First-principles data

At the LAK level, a 2D sheet of rhombohedral scandium(III) telluride (Sc2Te3) (space group R-3m, #166) (2-layer slab) shows an electron affinity of 4.72 eV.

According to DFT-PBE, the (110) surface of chalcopyrite MgSiN2 (space group I-42d) (4.9 Å film) has an electron affinity of 2.99 eV.